V_O with added F near the a-SiO2/a-InGaZnO4 interface (2.2 Å into the a-InGaZnO4 from interface 2) was studied in hybrid DFT (HSE06) (remark: one site in one model; shallow levels aren't counted), where its stable charge across the gap of amorphous InGaZnO4 equals 1 e.
Within TASK, hafnium substituting for gallium near the interface of amorphous Al2O3 on amorphous InGaZnO4 (3.8 Å into the a-InGaZnO4 from interface 1) (remark: one site in one model; shallow levels aren't counted; includes a wider rearrangement of the stack) is found to have a stable charge across the gap of amorphous InGaZnO4 of 1 e.